With HSE06 + transition-state theory with r2SCAN prefactors, we obtain for O-site vacancy in amorphous quaternary In–Ga–Zn–O, In:Ga:Zn = 1:1:4 (sample mean) (remark: a learned potential made the glass; not checked against measurements) an activation energy of the defect's diffusivity at charge +2, 100 to 400 °C of 1.54 eV.

Calculations on interstitial H in amorphous In-Zn oxide (In:Zn = 1:2) (156-atom sample no. 7) with HSE06 + transition-state theory with r2SCAN prefactors (remark: a learned potential made the glass; the activation energy is too high, to judge by measurements; a lower path may be missing) yield an activation energy of the defect's diffusivity at charge +1, 100 to 400 °C of 1.23 eV and a lg(D_0 / cm² s⁻¹), charge state +1, Arrhenius fit over 100–400 °C of -0.8.

Calculations on O-vacancy defect in amorphous InGaZnO4 (structure 1, 168 atoms per cell) with DD-PBE0 + transition-state theory with r2SCAN prefactors (remark: a learned potential made the glass; not checked against measurements; the highest saddle's energy is only estimated) yield an activation energy of the defect's diffusivity at charge +2, 100 to 400 °C of 1.62 eV and a lg(D_0 / cm² s⁻¹), charge state +2, Arrhenius fit over 100–400 °C of -1.2.

Calculations on vacant O site in amorphous Ga–Zn oxide (Ga:Zn = 1:5) (structure 3, 150 atoms per cell) with DD-PBE0 + transition-state theory with r2SCAN prefactors (remark: a learned potential made the glass; not checked against measurements) yield an activation energy of the defect's diffusivity at charge +2, 100 to 400 °C of 1.69 eV and a lg(D_0 / cm² s⁻¹), charge state +2, Arrhenius fit over 100–400 °C of -2.1.

With HSE06 + transition-state theory with r2SCAN prefactors, we obtain for H_i defect in amorphous In-Ga oxide, cation ratio In:Ga = 1:1 (structure 2, 180 atoms per cell) (remark: a learned potential made the glass; the activation energy is too high, to judge by measurements; the highest saddle's energy is only estimated) an activation energy of the defect's diffusivity at charge +1, 100 to 400 °C of 1.31 eV and a lg(D_0 / cm² s⁻¹), charge state +1, Arrhenius fit over 100–400 °C of -1.1.

With DD-PBE0 + transition-state theory with r2SCAN prefactors, we obtain for interstitial H in amorphous In-Ga-Zn oxide (In:Ga:Zn = 2:1:2) (161-atom sample no. 5) (remark: a learned potential made the glass; the activation energy is too high, to judge by measurements) an activation energy of the defect's diffusivity at charge +1, 100 to 400 °C of 1.40 eV and a lg(D_0 / cm² s⁻¹), charge state +1, Arrhenius fit over 100–400 °C of -1.5.

Calculations on interstitial H in amorphous Ga-Zn oxide (Ga:Zn = 2:1) (168-atom sample no. 1) with HSE06 (relaxed in HSE06) + transition-state theory with r2SCAN prefactors (remark: a learned potential made the glass; the activation energy is too high, to judge by measurements) yield an activation energy of the defect's diffusivity at charge +1, 100 to 400 °C of 1.15 eV and a lg(D_0 / cm² s⁻¹), charge state +1, Arrhenius fit over 100–400 °C of -1.1.

With DD-PBE0 + transition-state theory with r2SCAN prefactors, we obtain for H_i defect in amorphous Ga-Zn oxide, cation ratio Ga:Zn = 1:2 (structure 7, 156 atoms per cell) (remark: a learned potential made the glass; the activation energy is too high, to judge by measurements) an activation energy of the defect's diffusivity at charge +1, 100 to 400 °C of 1.45 eV and a lg(D_0 / cm² s⁻¹), charge state +1, Arrhenius fit over 100–400 °C of -1.2.

With HSE06 + transition-state theory with r2SCAN prefactors, we obtain for interstitial H in amorphous In-Ga-Zn oxide (In:Ga:Zn = 3:2:1) (174-atom sample no. 4) (remark: a learned potential made the glass; the activation energy is too high, to judge by measurements) an activation energy of the defect's diffusivity at charge +1, 100 to 400 °C of 1.16 eV and a lg(D_0 / cm² s⁻¹), charge state +1, Arrhenius fit over 100–400 °C of -2.0.

With DD-PBE0 + transition-state theory with r2SCAN prefactors, we obtain for amorphous indium gallium zinc oxide (In:Ga:Zn = 5:1:6 in atomic ratio) with interstitial hydrogen (structure 1, 162 atoms per cell) (remark: a learned potential made the glass; the activation energy is too high, to judge by measurements) an activation energy of the defect's diffusivity at charge +1, 100 to 400 °C of 1.10 eV and a lg(D_0 / cm² s⁻¹), charge state +1, Arrhenius fit over 100–400 °C of -1.2.

With DD-PBE0 + transition-state theory with r2SCAN prefactors, we obtain for interstitial H in amorphous In-Zn oxide (In:Zn = 1:5) (150-atom sample no. 5) (remark: a learned potential made the glass; the activation energy is too high, to judge by measurements) an activation energy of the defect's diffusivity at charge +1, 100 to 400 °C of 1.24 eV and a lg(D_0 / cm² s⁻¹), charge state +1, Arrhenius fit over 100–400 °C of -0.5.

Calculations on interstitial H in amorphous In-Ga-Zn oxide (In:Ga:Zn = 2:3:1) (174-atom sample no. 6) with HISS + transition-state theory with r2SCAN prefactors (remark: a learned potential made the glass; the activation energy is too high, to judge by measurements) yield an activation energy of the defect's diffusivity at charge +1, 100 to 400 °C of 1.45 eV and a lg(D_0 / cm² s⁻¹), charge state +1, Arrhenius fit over 100–400 °C of -1.6.

With HSE06 (relaxed in HSE06) + transition-state theory with r2SCAN prefactors, we obtain for interstitial H in amorphous In-Ga-Zn oxide (In:Ga:Zn = 3:1:1) (168-atom sample no. 8) (remark: a learned potential made the glass; the activation energy is too high, to judge by measurements) an activation energy of the defect's diffusivity at charge +1, 100 to 400 °C of 1.47 eV and a lg(D_0 / cm² s⁻¹), charge state +1, Arrhenius fit over 100–400 °C of -0.4.

Calculations on amorphous indium gallium zinc oxide (In:Ga:Zn = 1:3:6 in atomic ratio) with interstitial hydrogen (structure 8, 154 atoms per cell) with HISS + transition-state theory with r2SCAN prefactors (remark: a learned potential made the glass; the activation energy is too high, to judge by measurements) yield an activation energy of the defect's diffusivity at charge +1, 100 to 400 °C of 1.29 eV and a lg(D_0 / cm² s⁻¹), charge state +1, Arrhenius fit over 100–400 °C of -1.0.

With HSE06 (relaxed in HSE06) + transition-state theory with r2SCAN prefactors, we obtain for vacant O site in amorphous In–Zn oxide (In:Zn = 5:1) (sample mean) (remark: a learned potential made the glass; not checked against measurements) an activation energy of the defect's diffusivity at charge +2, 100 to 400 °C of 1.16 eV.

Calculations on vacant O site in amorphous Ga–Zn oxide (Ga:Zn = 5:1) (structure 8, 174 atoms per cell) with r2SCAN + transition-state theory (remark: a learned potential made the glass; not checked against measurements) yield an activation energy of the defect's diffusivity at charge +2, 100 to 400 °C of 1.88 eV and a lg(D_0 / cm² s⁻¹), charge state +2, Arrhenius fit over 100–400 °C of -1.3.

With HISS + transition-state theory with r2SCAN prefactors, we obtain for amorphous indium gallium zinc oxide (In:Ga:Zn = 2:1:1 in atomic ratio) with interstitial hydrogen (structure 4, 171 atoms per cell) (remark: a learned potential made the glass; the activation energy is too high, to judge by measurements) an activation energy of the defect's diffusivity at charge +1, 100 to 400 °C of 1.12 eV and a lg(D_0 / cm² s⁻¹), charge state +1, Arrhenius fit over 100–400 °C of -2.6.

Calculations on O-site vacancy in amorphous quaternary In–Ga–Zn–O, In:Ga:Zn = 1:2:1 (structure 2, 171 atoms per cell) with HSE06 + transition-state theory with r2SCAN prefactors (remark: a learned potential made the glass; not checked against measurements; corrected for the glass's own relaxation) yield an activation energy of the defect's diffusivity at charge +2, 100 to 400 °C of 1.18 eV and a lg(D_0 / cm² s⁻¹), charge state +2, Arrhenius fit over 100–400 °C of -2.8.

Calculations on amorphous indium gallium zinc oxide (In:Ga:Zn = 2:1:3 in atomic ratio) with interstitial hydrogen (structure 2, 162 atoms per cell) with HSE06 (relaxed in HSE06) + transition-state theory with r2SCAN prefactors (remark: a learned potential made the glass; the activation energy is too high, to judge by measurements) yield an activation energy of the defect's diffusivity at charge +1, 100 to 400 °C of 1.13 eV and a lg(D_0 / cm² s⁻¹), charge state +1, Arrhenius fit over 100–400 °C of -1.2.

With HISS + transition-state theory with r2SCAN prefactors, we obtain for O-site vacancy in amorphous quaternary In–Ga–Zn–O, In:Ga:Zn = 1:1:2 (structure 8, 162 atoms per cell) (remark: a learned potential made the glass; not checked against measurements; corrected for the glass's own relaxation) an activation energy of the defect's diffusivity at charge +2, 100 to 400 °C of 1.80 eV and a lg(D_0 / cm² s⁻¹), charge state +2, Arrhenius fit over 100–400 °C of 0.3.

With DD-PBE0 + transition-state theory with r2SCAN prefactors, we obtain for H_i defect in amorphous In-Ga oxide, cation ratio In:Ga = 2:1 (structure 2, 180 atoms per cell) (remark: a learned potential made the glass; the activation energy is too high, to judge by measurements) an activation energy of the defect's diffusivity at charge +1, 100 to 400 °C of 1.13 eV and a lg(D_0 / cm² s⁻¹), charge state +1, Arrhenius fit over 100–400 °C of -1.6.

Calculations on interstitial H in amorphous In-Ga oxide (In:Ga = 1:2) (180-atom sample no. 1) with HISS + transition-state theory with r2SCAN prefactors (remark: a learned potential made the glass; the activation energy is too high, to judge by measurements) yield an activation energy of the defect's diffusivity at charge +1, 100 to 400 °C of 1.54 eV and a lg(D_0 / cm² s⁻¹), charge state +1, Arrhenius fit over 100–400 °C of -1.2.

Calculations on an O vacancy in amorphous In-Ga-Zn oxide (In:Ga:Zn = 5:1:3) (168-atom sample no. 6) with HISS + transition-state theory with r2SCAN prefactors (remark: a learned potential made the glass; not checked against measurements) yield an activation energy of the defect's diffusivity at charge +2, 100 to 400 °C of 1.56 eV and a lg(D_0 / cm² s⁻¹), charge state +2, Arrhenius fit over 100–400 °C of 0.4.

Calculations on O-site vacancy in amorphous quaternary In–Ga–Zn–O, In:Ga:Zn = 1:3:2 (structure 4, 168 atoms per cell) with DD-PBE0 + transition-state theory with r2SCAN prefactors (remark: a learned potential made the glass; not checked against measurements; corrected for the glass's own relaxation) yield an activation energy of the defect's diffusivity at charge +2, 100 to 400 °C of 1.62 eV and a lg(D_0 / cm² s⁻¹), charge state +2, Arrhenius fit over 100–400 °C of -0.8.

Calculations on amorphous indium gallium zinc oxide (In:Ga:Zn = 1:4:1 in atomic ratio) with interstitial hydrogen (structure 6, 174 atoms per cell) with HSE06 (relaxed in HSE06) + transition-state theory with r2SCAN prefactors (remark: a learned potential made the glass; the activation energy is too high, to judge by measurements) yield an activation energy of the defect's diffusivity at charge +1, 100 to 400 °C of 1.49 eV and a lg(D_0 / cm² s⁻¹), charge state +1, Arrhenius fit over 100–400 °C of -0.8.

Calculations on vacant O site in amorphous In–Zn oxide (In:Zn = 2:1) (structure 4, 168 atoms per cell) with DD-PBE0 + transition-state theory with r2SCAN prefactors (remark: a learned potential made the glass; not checked against measurements) yield an activation energy of the defect's diffusivity at charge +2, 100 to 400 °C of 1.16 eV and a lg(D_0 / cm² s⁻¹), charge state +2, Arrhenius fit over 100–400 °C of -1.0.

With HSE06 + transition-state theory with r2SCAN prefactors, we obtain for H_i defect in amorphous In-Zn oxide, cation ratio In:Zn = 1:1 (structure 7, 162 atoms per cell) (remark: a learned potential made the glass; the activation energy is too high, to judge by measurements) an activation energy of the defect's diffusivity at charge +1, 100 to 400 °C of 1.14 eV and a lg(D_0 / cm² s⁻¹), charge state +1, Arrhenius fit over 100–400 °C of -1.5.